GaN (gallium nitride), gallium-site sodium, charge +1, spin 3/2, about C3v symmetry, nucleus: Ga with 4 N at 1.94 to 1.95 Å, 3.45 Å from the atom with the most spin, mean of 3 alike
functional: DD-PBE0 on HSE06 geometries
remark: the isotropic part lacks core polarization
A_iso(⁶⁹Ga): -3.82 MHz
Ga-69 dipolar hyperfine constant A_dip (A∥ = A_iso + 2A_dip): 0.21 MHz

beta-gallium oxide, oxygen interstitial, charge +1, spin 1/2, about C1 symmetry, nucleus: Ga with 4 O at 1.83 to 1.88 Å, 2.84 Å from the atom with the most spin
functional: DD-PBE0 on HSE06 geometries
remark: the isotropic part lacks core polarization
A_iso(⁶⁹Ga): -6.98 MHz
Ga-69 dipolar hyperfine constant A_dip (A∥ = A_iso + 2A_dip): 0.28 MHz

InGaZnO₄ (IGZO) [P2/m], gallium-vacancy pair (Ga(Zn)–v(In)), Ga and Zn ordered in rows, charge -1, spin 1/2, on the In site with 6 O at a mean 2.19 Å, about Cs symmetry, nucleus: Ga with 4 O at 1.81 to 1.90 Å, part of the defect, 5.72 Å from the atom with the most spin
functional: DFT-HSE06
remark: the isotropic part lacks core polarization
A_iso(⁶⁹Ga): 0.00 MHz
Ga-69 dipolar hyperfine constant A_dip (A∥ = A_iso + 2A_dip): 0.10 MHz

zinc-blende GaAs [F-43m], interstitial C, charge +1, spin 1/2, about C2v symmetry, nucleus: Ga with 1 C at 1.90 Å and 2 As at 2.36 Å, 1.9 Å from the atom with the most spin
functional: DFT-HSE06
remark: the isotropic part lacks core polarization
A_iso(⁶⁹Ga): -122 MHz
Ga-69 dipolar hyperfine constant A_dip (A∥ = A_iso + 2A_dip): -1.57 MHz